Computed values

Compound	Case	Theory	Remark	Result
melt-quenched amorphous InGaZnO$_4$ (quench rate 270 K/ps)	Ga atom (bonded to 4 O at 1.80 to 1.92 Å), quenched structure 5, no defects	HSE06 on r2SCAN geometries	such values missed their lab check; a learned potential made the glass; the sign means little, as η is near 1	⁷¹Ga NMR quadrupolar coupling parameter C_Q -16.4 MHz
a-Ga-Zn-O (cation ratio Ga:Zn = 5:1)	Ga atom (bonded to 6 O; to 4 O without the defect; 2.39 Å from the defect) at interstitial H (charge +1; as a hydroxyl; nearest metals Ga at 2.3 Å, Ga at 2.4 Å, Ga at 2.5 Å, Ga at 2.5 Å and Ga at 3.1 Å)	HSE06 on r2SCAN geometries	such values missed their lab check; a learned potential made the glass	⁷¹Ga NMR quadrupolar coupling parameter C_Q 18.1 MHz
amorphous In-Ga-Zn oxide (In:Ga:Zn = 2:3:1)	Ga atom (bonded to 5 O and 1 H; to 5 O without the defect; 2.10 Å from the defect) at an O vacancy holding one H (charge -1; as H on metal; the missing O was bonded to 1 In, 2 Ga and 1 Zn; nearest metals Zn at 1.5 Å, Ga at 1.8 Å, Ga at 2.1 Å, Zn at 2.6 Å and In at 3.6 Å)	HSE06 on r2SCAN geometries	such values missed their lab check; a learned potential made the glass; metals trap two of the electrons, and in HSE06 such forms are almost never as stable as charge +1	⁷¹Ga NMR quadrupolar coupling parameter C_Q 21.6 MHz
amorphous multicomponent oxide with In, Ga and Zn cations in a mole ratio of 1:1:2	Ga atom (neighbours O at 1.81, 1.88 and 1.96 Å; H at 1.57 Å; nearest metal Zn at 2.79 Å; 1.57 Å from the defect) at an O vacancy holding two H (charge 0; as two H on metals; the missing O was bonded to 1 In, 1 Ga and 2 Zn; nearest metals In at 1.9 Å, Zn at 2.4 Å, Zn at 2.4 Å, Ga at 2.7 Å and Zn at 3.4 Å)	HSE06 on r2SCAN geometries	such values missed their lab check; a learned potential made the glass; includes a lasting rearrangement of the glass	⁷¹Ga NMR quadrupolar coupling parameter C_Q 29.1 MHz; electric field gradient asymmetry parameter 0.45
amorphous In-Ga oxide (In:Ga = 1:1)	Ga atom (bonded to 4 O; 3.83 Å from the defect) at an O vacancy holding one H (charge -1; as H on metal; the missing O was bonded to 4 In; nearest metals In at 2.1 Å, In at 2.3 Å, In at 2.3 Å, In at 2.6 Å and Ga at 3.1 Å)	HSE06 on r2SCAN geometries	such values missed their lab check; a learned potential made the glass; it may ionize in a larger cell; metals trap two of the electrons, and in HSE06 such forms are almost never as stable as charge +1	⁷¹Ga NMR quadrupolar coupling parameter C_Q -13.5 MHz
a-In-Ga-O (cation ratio In:Ga = 1:5)	Ga atom (bonded to 4 O at 1.83 to 1.89 Å) (the highest in coupling of 3 such), quenched structure 1, no defects	r2SCAN with semicore states	such values missed their lab check; a learned potential made the glass	⁷¹Ga NMR quadrupolar coupling parameter C_Q 19.8 MHz
amorphous In-Ga-Zn oxide (In:Ga:Zn = 1:1:4)	Ga atom (bonded to 4 O; 3.92 Å from the defect) at an O vacancy (charge 0; the missing O was bonded to 1 In, 1 Ga and 1 Zn; nearest metals Ga at 1.4 Å, In at 1.8 Å, Zn at 2.5 Å, In at 3.5 Å and In at 3.5 Å)	HSE06 on r2SCAN geometries	such values missed their lab check; a learned potential made the glass; the sign means little, as η is near 1	⁷¹Ga NMR quadrupolar coupling parameter C_Q 12.3 MHz
amorphous In-Ga-Zn oxide (In:Ga:Zn = 2:1:1)	Ga atom (bonded to 4 O; 3.21 Å from the defect) at interstitial H (charge +1; as a hydroxyl; nearest metals In at 2.6 Å, In at 2.7 Å, In at 2.7 Å, Zn at 2.8 Å and Ga at 3.2 Å)	HSE06 on r2SCAN geometries	such values missed their lab check; a learned potential made the glass; the sign means little, as η is near 1	⁷¹Ga NMR quadrupolar coupling parameter C_Q 16.6 MHz
a-Ga-Zn-O (cation ratio Ga:Zn = 1:1)	Ga atom (bonded to 5 O at 1.91 to 2.01 Å), quenched structure 2, no defects	DFT-r2SCAN	such values missed their lab check; a learned potential made the glass	⁷¹Ga NMR quadrupolar coupling parameter C_Q -20.5 MHz; electric field gradient asymmetry parameter 0.23
a-In-Ga-O (cation ratio In:Ga = 1:2)	Ga atom (bonded to 4 O; 3.72 Å from the defect) at an O vacancy (charge 0; the missing O was bonded to 1 In and 2 Ga; nearest metals Ga at 1.4 Å, Ga at 2.0 Å, In at 2.1 Å, Ga at 3.4 Å and Ga at 3.4 Å)	LAK on r2SCAN geometries	such values missed their lab check; a learned potential made the glass; the sign means little, as η is near 1	⁷¹Ga NMR quadrupolar coupling parameter C_Q 14.8 MHz
amorphous multicomponent oxide with In, Ga and Zn cations in a mole ratio of 3:1:2	Ga atom (bonded to 4 O at 1.82 to 1.87 Å) (the higher in coupling of 2 such), quenched structure 1, no defects	LAK on r2SCAN geometries	such values missed their lab check; a learned potential made the glass	⁷¹Ga NMR quadrupolar coupling parameter C_Q 15.7 MHz
amorphous multicomponent oxide with In, Ga and Zn cations in a mole ratio of 1:2:1	Ga atom (bonded to 5 O; to 4 O without the defect; 2.45 Å from the defect) at interstitial H (charge +1; as a hydroxyl; nearest metals Ga at 2.4 Å, Ga at 2.4 Å, Ga at 2.7 Å, Ga at 2.8 Å and Ga at 3.2 Å)	LAK on r2SCAN geometries	such values missed their lab check; a learned potential made the glass; includes a lasting rearrangement of the glass	⁷¹Ga NMR quadrupolar coupling parameter C_Q -14.5 MHz